{"formula": "VRuRh2", "sg": "No. 123", "xc": "r²SCAN", "G [GPa]": 167, "elastic modulus [GPa]": 419, "Poisson's ratio ν": 0.26, "crystal density [g cm⁻³]": 11.1, "bulk modulus B [GPa]": 288, "universal anisotropy": 0.63}
{"formula": "HfWB2", "sg": "No. 38", "xc": "r²SCAN", "mean atomic volume [A^3/atom]": 11.4}
{"formula": "Sc4IrCu2Ga", "sg": "No. 166", "xc": "r²SCAN", "G [GPa]": 50.5, "elastic modulus [GPa]": 131, "Poisson's ratio ν": 0.30, "crystal density [g cm⁻³]": 6.82, "bulk modulus B [GPa]": 109, "universal anisotropy": 0.54}
{"formula": "LaAg4Al8", "sg": "No. 139", "xc": "r²SCAN", "La 5d electron count per atom (filled states)": 2.6, "barycentre of the filled part of the La 5d band referenced to the Fermi energy [eV]": -2.59, "La 4f electron count per atom (filled states)": 0.2, "barycentre of the filled part of the La 4f band referenced to the Fermi energy [eV]": -1.63, "Ag 4d electron count per atom (filled states)": 9.7, "barycentre of the filled part of the Ag 4d band referenced to the Fermi energy [eV]": -6.37}
{"formula": "P2Te", "sg": "No. 12", "xc": "r²SCAN+rVV10", "wavelength of the reflectance dip [nm]": 530, "dip reflectivity R_dip [%]": 36}
{"formula": "K2NiP2O6", "sg": "No. 166", "xc": "r²SCAN+U", "energy above the ground-state hull [meV/atom]": 86, "crystal density [g cm⁻³]": 3.45}
{"formula": "Na2Ho2B2TeO10", "sg": "No. 14", "xc": "r²SCAN", "m* of holes at 3° from the a-axis [mₑ]": 6.8, "b-axis hole mass mh,b [mₑ]": 32, "mh at 3° to the (001) plane normal [mₑ]": 40}
{"formula": "URu6P4", "sg": "No. 187", "xc": "r²SCAN", "bare conduction-electron plasma energy Ep [eV]": 2.31, "minimum unscreened ħω_p over polarizations [eV]": 1.90, "ħω of the lowest plasmon [eV]": 20.19, "solar absorptance at zero transmittance [%]": 45, "visible transmittance T_vis at a film thickness of 10 nm [%]": 19, "spectral width of the hyperbolic regime [eV]": 0.00}
{"formula": "LiInTeS", "sg": "No. 9", "xc": "HSE", "calculated minimum vertical gap between the valence and conduction bands [eV]": 2.40, "calculated band gap including spin-orbit coupling [eV]": 2.30, "calculated minimum vertical band gap in the presence of SOC [eV]": 2.30}
{"formula": "C4H10N8O6Sr", "sg": "No. 2", "xc": "r²SCAN+rVV10", "main component Vzz of the EFG tensor at Sr [×10²¹ V/m²]": 5.02, "ηQ(Sr)": 0.88, "size of the Sr NMR quadrupolar coupling CQ [MHz]": 37.0, "highest pure quadrupole resonance frequency of strontium [MHz]": 5.77}
{"formula": "NbCo4Au", "sg": "F-43m", "xc": "r²SCAN", "net magnetization [T]": 0.90, "spin polarization at the Fermi level [%]": -73}
{"formula": "Na2Cd2TeO6", "sg": "C2/m", "xc": "r²SCAN", "shortest Te–O bond length [Å]": 1.94, "shortest Cd–O bond length [Å]": 2.29, "shortest Na–O bond length [Å]": 2.40}
{"formula": "Cs2Ce(BO3)2", "sg": "No. 166", "xc": "r²SCAN", "mean net atomic charge of Cs from Bader analysis [e]": 0.86, "mean net atomic charge of Ce from Bader analysis [e]": 2.47, "mean net atomic charge of B from Bader analysis [e]": 2.40, "mean net atomic charge of O from Bader analysis [e]": -1.50}
{"formula": "ScW2Mo8", "sg": "No. 12", "xc": "r²SCAN", "mean Sc Bader volume [Å^3]": 10.1, "mean W Bader volume [Å^3]": 16.6, "mean Mo Bader volume [Å^3]": 16.6}
{"formula": "CoRh9Ir2", "sg": "No. 123", "xc": "r²SCAN", "magnetic moment [Bohr magnetons per atom]": 0.00}
{"formula": "NaLi2PdF8", "sg": "No. 10", "xc": "r²SCAN", "Pd 4d electron count per atom (filled states)": 7.5, "band center ε_4d − E_VBM of occupied Pd states [eV]": -3.35, "F 2p electron count per atom (filled states)": 5.6, "band center ε_2p − E_VBM of occupied F states [eV]": -2.55}
{"formula": "Y3BC3", "sg": "No. 123", "xc": "r²SCAN", "wavelength of the reflectance dip [nm]": 560, "dip reflectivity R_dip [%]": 27}
{"formula": "Sr2Pt4AgSi3", "sg": "No. 115", "xc": "r²SCAN", "mean net atomic charge of Sr from Bader analysis [e]": 1.44, "mean net atomic charge of Pt from Bader analysis [e]": -1.30, "mean net atomic charge of Ag from Bader analysis [e]": -0.03, "mean net atomic charge of Si from Bader analysis [e]": 0.78}
{"formula": "CaTaGe3", "sg": "No. 194", "xc": "r²SCAN", "intensity reflection coefficient at 450 nm [%]": 49, "intensity reflection coefficient at 550 nm [%]": 49, "intensity reflection coefficient at 633 nm [%]": 52, "intensity reflection coefficient at 650 nm [%]": 53}
{"formula": "ThIn3", "sg": "Pm-3m", "xc": "r²SCAN", "G [GPa]": 35.1, "elastic modulus [GPa]": 90.6, "Poisson's ratio ν": 0.29, "crystal density [g cm⁻³]": 9.08, "bulk modulus B [GPa]": 71.8, "universal anisotropy": 0.22, "experiment": "density 9.25 g/cm³ (L12, 298 K, X-ray powder diffraction)"}
{"formula": "TiPtIn2", "sg": "Cmcm", "xc": "r²SCAN", "shortest Ti–Pt bond length [Å]": 2.48, "shortest Pt–In bond length [Å]": 2.75}
{"formula": "YMgAl4", "sg": "No. 71", "xc": "r²SCAN", "D(EF) [per eV per atom]": 0.35}
{"formula": "Li4FeNbTe2O12", "sg": "No. 1", "xc": "r²SCAN+U", "mean Li Bader volume [Å^3]": 3.0, "mean Fe Bader volume [Å^3]": 7.6, "mean Nb Bader volume [Å^3]": 8.9, "mean Te Bader volume [Å^3]": 8.3, "mean O Bader volume [Å^3]": 13.2}
{"formula": "Sc2AlCrS6", "sg": "No. 146", "xc": "r²SCAN shifted to the HSE06 gap", "calculated absorption onset energy minus bandgap [eV]": 0.55, "threshold energy for direct absorption of 10 per micrometer [eV]": 2.83, "direct absorption coefficient at 589 nm [per μm]": 0.00, "ideal solar cell efficiency for a 0.5 μm thick absorber with direct absorption only [%]": 8.8}